DFT results

With r2SCAN+rVV10//rev-vdW-DF2, we obtain for the surface reaction H₂O_ads → OH_ads + H_ads on Mo(110) with 8.9 × 10¹⁴ cm⁻² of preadsorbed Cl (1.12 nm² cell) (remark: the same calculation in rev-vdW-DF2 missed its lab check on clean surfaces' barriers; the barrier may be too high, as the path starts above the reactants' lowest state; the layer rearranges into a higher form than its reference, and a lower one may exist) an activation barrier relative to the adsorbed reactant of 0.91 eV and a transition-state energy relative to the gas-phase reactant of 0.71 eV. With DFT-r2SCAN, we obtain for interstitial N in InAl3As4 [P-43m] (an ordered alloy) (remark: this charge state isn't settled) a d_min(N–Al), q = +1 of 1.78 Å. With DFT-r2SCAN, we obtain for the recoil ejection of Hf from the surface of aminated m-HfO₂(001) holding bridging NH₂ and bridging OH at 3.8 and 3.8 per nm² respectively (kick along the outward normal to the Hf atom, which has 5 Hf-O and 1 Hf-N bonds to the surface and lies 2.15 Å below the highest atom, 1.06 nm² cell at 0 K) (remark: not checked against measurements) a single-point removal energy of neutral Hf with no geometry optimization of 23.49 eV. Calculations on the oxidation of the Si–Si bond in the silicon cluster model SiH₂(SiH₃)-SiH₃ by HO₂⁻ in aqueous solution (no further explicit waters, etchant at 1 mol/L, an alternative to the lowest path found, multistep oxidation) with r2SCAN-D4/SMD//B3LYP-D4 (remark: this method missed its lab check; rough, as a constrained structure stands in for a saddle; with so few waters the barrier may be far off) yield a Gibbs free energy of activation ΔG‡ at 25 °C for the greatest climb from the reactants or any previously reached minimum of 25.7 kJ/mol.